Computed values

compound & system & theory & shortest chlorine–fluorine distance, from the molecule to an inhibitor [Å] & elevation of the precursor's Hf above the highest non-hydrogen atom of the undisturbed layer [Å] & Bader charge of the adsorbate [e] \\
\hline
bare ruthenium(0001) & HfCl4 adsorbed on a full inhibitor layer of CF3COOH (bound by CF3COOH → C2O2F3* + ½ H2; 6.3 per nm²), less one molecule per cell,, supercell area of 1.57 nm² & r2SCAN+rVV10 & 3.27 & 3.4 & 0.03 \\